DFT results

compound, symmetry, system, method, remark, E_vac − E_CBM [eV]
SrSeO3 (strontium selenite), #11, "(1 0 0) face, thickness t = 8.4 Å", r2SCAN, -, 1.07
YAgSe2, #164, "(11-20) face, thickness t = 8.0 Å", HSE06, -, 3.47
Cd3Hg2S4Se, #119, "(1 0 0) face, thickness t = 6.3 Å", r2SCAN+D3(BJ), -, 4.30
CaMnCl6, -, "neutral Ca vacancy in a sheet, 32-atom cell", r2SCAN, doubtful: the cell isn't fully relaxed, 7.08
Sr3Si2As4, #15, "(0 0 1) face, thickness t = 9.3 Å", r2SCAN, -, 2.97
Hg2Zn3Te5, #160, "(11-20) face, thickness t = 4.4 Å", r2SCAN, -, 3.44
HgZn4S3Te2, #160, "(11-20) face, thickness t = 6.1 Å", r2SCAN, -, 3.83
Li2RuBr6, P-31m, "sheet, 2 layers", HSE06+D3(BJ), doubtful, 5.99
MgY2F8, #12, "(0 1 0) face, thickness t = 10.5 Å", PBEsol, -, 2.03
Sr4CaS5, I4/mmm, "(100) surface, 8.4 Å film", HSE06, -, 1.73
Pt2SSe2Te, #4, "freestanding sheet, 2-layer slab", HSE12+SOC, doubtful, 4.26
SbTeCl, #156, "freestanding sheet, 2-layer slab", TASK, doubtful, 6.03
CuAlF6, #148, "(11-20) face, thickness t = 4.8 Å", PBEsol, -, 9.08
Sr5S4Se, #12, "(1 0 0) face, thickness t = 18.4 Å", r2SCAN+D3(BJ)-ATM, -, 2.30
SrIrGaO6, #149, "(11-20) face, thickness t = 10.3 Å", LDA, -, 5.93
Ga2GeO5, #63, "(0 0 1) face, thickness t = 14.4 Å", r2SCAN, -, 4.04